{"formula": "bare GaN(10-10) surface", "case": "C atom (bonded to 2 H, O and C) of intact adsorbed EtOH, coverage 1.01 per nm²", "xc": "HSE06 ΔSCF on r2SCAN+rVV10 geometries", "remark": "not checked against measurements; at best metastable, as a reacted form is lower", "core-level C 1s binding-energy shift (relative to C bonded to 2 H, O and C in gaseous EtOH) [eV]": -0.74}
{"formula": "Ge", "sg": "Fd-3m", "case": "Si on Ge's site at the 30° Shockley partial, Burgers vector 1/6⟨112⟩, line along ⟨110⟩, glide plane (111), core structure: glide set, with its core atoms paired along the line, one defect per 16.1 Å of line", "xc": "HSE06 on r2SCAN geometries", "remark": "the same calculation in r2SCAN missed its lab check in Si; an electronic state is unsure", "binding energy to the dislocation in charge state 0 (positive = attractive) [eV]": 0.06}
{"formula": "(0001) surface of β-Si3N4 bearing 6.0 NH2 and 6.0 NH per square nanometer", "case": "band of the Si-N stretch of NH2 bonded to Si (mixed with the motion of the slab's own bonds; 2 modes per cell) at the reacting site before the step N-H* + SiMe3(NMe2) → N-SiMe2(NMe2)* + CH4, 1.5 nm² cell", "xc": "r2SCAN+rVV10", "remark": "such values missed their lab check in r2SCAN+rVV10", "lowest harmonic frequency in the band [cm⁻¹]": 833, "harmonic wavenumber of the highest mode in the band [cm⁻¹]": 842, "ν̃_harm (E ⊥ surface) [cm⁻¹]": 842, "IR frequency in the harmonic approximation, with the E-field along the surface [cm⁻¹]": 835}
{"formula": "short-circuited TaN(111)/wz-Ga0.67Sc0.33N(0001)/TaN(111) heterostructure with each electrode terminated by its N plane", "case": "8 cation planes thick, ordered alloy with zigzag chains of the rarer cation, rock-salt TaN strained to fit the film, abrupt single-domain model", "xc": "r2SCAN+rVV10", "remark": "not checked against measurements", "minor principal strain imposed on the electrode to fit the film (positive in tension) [%]": 6.5, "upper principal value of the electrode's lattice-mismatch strain when fitted to the film (positive if stretched) [%]": 6.5}
{"formula": "cubic gallium monoarsenide", "case": "P_Ga, neutral, 1e20 defects/cm³", "xc": "r2SCAN + T-matrix and Boltzmann transport", "remark": "this method missed its lab check", "lattice thermal conductivity reduction at 300 K [%]": 62, "1/κ_defective − 1/κ_pristine at 300 K [m K/kW]": 38}
{"formula": "an isolated pair of neutral B atoms", "case": "lowest electronic state found, classical scattering by the repulsive part of the potential, by centre-of-mass energy", "xc": "scalar-relativistic LDA", "remark": "not checked against measurements", "momentum transfer cross-section σ_mt at a collision energy of 100 eV [Å²]": 0.935, "momentum transfer cross-section σ_mt at a collision energy of 300 eV [Å²]": 0.397, "momentum transfer cross-section σ_mt at a collision energy of 1000 eV [Å²]": 0.135, "momentum transfer cross-section σ_mt at a collision energy of 3000 eV [Å²]": 0.0383}
{"formula": "monoclinic zirconium oxide", "case": "V_O-Cl_O, in its lowest form at each charge", "xc": "DD-r2SCAN", "remark": "not checked against measurements", "ΔV_rel (q = +3, E_F = E_V) [Å³]": 8.4, "relaxation volume of the defect with charge +3, electron chemical potential at the CBM [Å³]": 9.3, "formation energy shift per percent of tensile biaxial (001) strain, q = +3, at E_F = E_V [meV/%]": -111, "rate of change of formation energy with axial tensile strain, stress applied along [100] only, charge +3, electron chemical potential at the valence band maximum [meV/%]": -9}
{"formula": "Si–Si bond-breaking reaction in H2O solution between the HF2⁻ anion and an edge Si(OH)2-Si unit of the H-saturated Si10 cage representing a silicon (100) facet", "case": "3 further explicit waters, etchant at 1 mol/L, associative path", "xc": "PBE0-D3(BJ)/SMD//B3LYP-D4", "remark": "this method missed its lab check; the change with temperature is unreliable", "per-bond log10 TST rate (rate in s⁻¹) for 1 M etchant at T = 80 °C": 3.1}
{"formula": "vacuum-separated HfO2 (100) slab containing 4 cation layers and constructed from the monoclinic structure (space group P21/c)", "case": "bare", "xc": "r2SCAN+rVV10", "remark": "not checked against measurements; the k-mesh can miss a band edge", "E_vac − E_CBM(bulk) averaged over both faces [eV]": 3.39}
{"formula": "reaction SiFCH3(a) → SiCH3(a) + F(a) on δ-Ni2Si(100), Ni termination, b < a < c axis convention", "xc": "harmonic transition-state theory on RPBE//rev-vdW-DF2", "decadic logarithm of the forward rate coefficient in s⁻¹ at 200 °C": 5.3, "decadic logarithm of the forward rate coefficient in s⁻¹ at 300 °C": 6.7, "decadic logarithm of the forward rate coefficient in s⁻¹ at 400 °C": 7.7, "log10 of the backward rate constant in site⁻¹ s⁻¹ at 300 °C and unit coverages": 7.7}
{"formula": "glassy InGaZnO4", "case": "O atom (neighbours Ga at 1.90 Å (which has 5 O), Ga at 1.91 Å (5 O), In at 2.16 Å (6 O), In at 2.26 Å (6 O)), defect-free, quenched sample 8, 1 eV broadening, energy scale calibrated to ZnO's measured peak", "xc": "r2SCAN with a full core hole", "remark": "not checked against measurements; a learned potential made the glass", "oxygen K-edge photoabsorption cross section at peak 1 of 2 [Mb]": 1.12, "peak absorption cross section at the oxygen K edge (2nd peak out of 2) [Mb]": 1.01}
{"formula": "reaction CH3CO* + O* → CH2CO* + OH* on the Ir(211) surface", "xc": "harmonic transition-state theory on optB88-vdW//rev-vdW-DF2", "remark": "the same calculation in rev-vdW-DF2 missed its lab check on barriers; the barrier may be too low, as DFT didn't follow the whole path", "base-10 logarithm of the per-site forward rate constant in s⁻¹ at 200 °C and unit coverages": -4.5, "base-10 logarithm of the per-site forward rate constant in s⁻¹ at 300 °C and unit coverages": -1.7, "base-10 logarithm of the per-site forward rate constant in s⁻¹ at 400 °C and unit coverages": 0.2, "log10 of the backward rate constant in site⁻¹ s⁻¹ at 300 °C and unit coverages": 1.1}
{"formula": "gas-phase dissociative ionization e⁻ + 1-C4F8 → C2F5 + C2F3⁺ + 2 e⁻", "case": "parent molecule: octafluoro-1-butene", "xc": "ωB97M-V//ωB97X-D3(BJ)", "remark": "a ground state's spin is unsure", "thermodynamic threshold energy at 0 K [eV]": 14.50}
{"formula": "rutile TiO2 supercell (8 formula units) containing 1 oxygen vacancy and 2 Sc substituting for Ti", "case": "lowest arrangement found, (110) film clamped to the lattice of IrO2, space group Imm2, the ideal rutile cell's axes a ≤ b, single domain at 0 K and fixed strain", "xc": "LDA", "remark": "the same calculation in r2SCAN+rVV10 missed its lab check; for one orientation of the dopants; undoped rutile TiO2 comes out much too soft", "average static dielectric constant": 40.3, "total (electronic + ionic) out-of-plane dielectric constant": 21.3, "zero-frequency relative permittivity along a": 32.1, "static dielectric constant along b": 32.1, "static relative permittivity along the c axis": 56.8}
{"formula": "interstitial H in amorphous In-Ga oxide (In:Ga = 3:1)", "case": "charge -1, with H bonded to Ga at 1.60 Å, and 2.34 Å from the nearest O", "xc": "r2SCAN", "remark": "a learned potential made the glass; this method's wavenumbers just missed their lab check", "top harmonic frequency among the H vibrations [cm⁻¹]": 1779, "Bader atomic charge of H [e]": -0.44}
{"formula": "a-In–Ga–Zn–O with cation ratio In:Ga:Zn = 2:1:1", "case": "In atom (bonded to 5 O and 1 H; to 6 O without the defect; 1.98 Å from the defect) at an O vacancy holding one H (charge -1; as H on metal; the missing O was bonded to 2 In and 2 Zn; nearest metals Zn at 1.5 Å, In at 2.1 Å, In at 2.2 Å, Zn at 2.4 Å and In at 3.4 Å)", "xc": "r2SCAN", "remark": "not checked against measurements; a learned potential made the glass; it may ionize in a larger cell; metals trap two of the electrons, and in HSE06 such forms are almost never as stable as charge +1; without the cell's charged background, about 0.2 eV higher per unit of positive charge; with the core hole its sign may differ", "initial-state indium 1s core-electron binding energy minus its mean value in the film without defects [eV]": 0.38, "change in the atom's initial-state In 1s binding energy on introducing the defect [eV]": 0.30}
{"formula": "beta-gallia", "case": "migration of the Al_Ga–V_Ga pair, path: the lowest for long-range travel along one line, charge -3", "xc": "r2SCAN", "remark": "depends on the cell's size; a rival form or path lies close; not checked against measurements", "lowest eigenvalue of the saddle-point elastic dipole tensor relative to the orientation-averaged ground state (positive for lattice expansion) [eV]": -1.8, "intermediate principal value of the saddle-point elastic dipole tensor relative to the orientation-averaged ground state (positive = expansive) [eV]": 12.0, "ΔP_max, largest principal elastic dipole of the transition state after subtracting the orientation-averaged ground-state dipole (positive for dilatation of the crystal) [eV]": 14.0}
{"formula": "zinc-blende boron monophosphide", "sg": "F-43m", "case": "Si_P, charge -1, no free-carrier scattering, 1e20 defects/cm³", "xc": "HSE06 (partly with r2SCAN force constants) + T-matrix and Boltzmann transport", "remark": "the same calculation in r2SCAN missed its lab check on dopants that give free carriers; the change in the bonds probably reaches beyond the atoms calculated", "phonon thermal conductivity k_ph at 300 K for a Casimir length of 20 nm [W/(m·K)]": 34.6, "phonon thermal conductivity k_ph at 300 K for a Casimir length of 100 nm [W/(m·K)]": 107, "phonon thermal conductivity k_ph at 300 K for a Casimir length of 1000 nm [W/(m·K)]": 280}
{"formula": "gas-phase dissociative electron attachment e⁻ + V(OiPr)2 → V(OiPr)⁻ + OiPr", "xc": "PBE0-D3(BJ)//ωB97X-D3(BJ)", "remark": "not checked against measurements", "thermodynamic threshold energy at 0 K [eV]": 4.12}
{"formula": "titanium disilicide", "sg": "Fddd", "case": "0.2 at.% excess Ti, with a the shortest axis and c the longest", "xc": "RPBE + dilute-defect thermodynamics", "remark": "the same calculation in r2SCAN missed its lab check on diffusion in compounds; a lower path may exist", "effective activation energy for divacancy-mediated diffusion along the b axis at 300 °C (formation + migration) [eV]": 6.38}
{"formula": "α-cristobalite SiO2(101) terminated by 4.9 non-geminal single silanol groups per nm²", "case": "reaction O-H* + SiH3(NiPr2) → O-SiH3* + HNiPr2 (first ligand exchange), 1.63 nm² cell", "xc": "r2SCAN+rVV10", "zero-point correction to E_a from the adsorbed state [eV]": 0.06, "zero-point energy correction to the transition-state energy relative to the separated reactants [eV]": 0.06, "zero-point vibrational contribution to ΔE_ads in the pre-reaction state [eV]": 0.00, "zero-point vibrational energy (ZPVE) correction to the reaction energy between separated reactants and separated products [eV]": 0.03}
{"formula": "the reactant complex of the gas-phase abstraction Ru(chd)(CO)3 + Cl → Ru(cyclo[CH2CHCHCHCHCH])(CO)3 + HCl", "case": "doublet; chd: 1,3-cyclohexadiene", "xc": "ωB97X-D3(BJ)", "C–H separation for the bond that undergoes scission in the reaction [Å]": 1.10, "Mayer bond order of the reaction's scissile C–H bond": 0.92, "Cl–H distance (bond formed in the reaction) [Å]": 2.78, "Cl-H MBO (bond formed on reaction)": 0.00}
{"formula": "SiCl2 adsorbed on the bare (111) facet of Rh", "case": "coverage 1.01 per nm², intact", "xc": "r2SCAN+rVV10", "remark": "this method missed its lab check; at best metastable, as a reacted form is lower in r2SCAN+rVV10", "adsorption energy, defined as E(adsorbate/surface) − E(surface) − E(free adsorbate) [eV]": -3.97}
{"formula": "c-elemental silicon", "case": "Zn_Si-B_Si, charge 0, spin 1/2, about Cs symmetry, nucleus: Si with 3 Si at 2.33 to 2.36 Å and 1 Zn at 2.34 Å, 4.02 Å from the atom with the most spin", "xc": "DD-PBE0 on HSE06 geometries", "remark": "the ground state is unsure; probably depends on the cell's size; rough, as it's sensitive to the k-mesh; the isotropic part lacks core polarization", "²⁹Si isotropic hyperfine coupling constant [MHz]": 11.2, "axial component b of the ²⁹Si hyperfine tensor (A∥ = a + 2b) [MHz]": -1.54}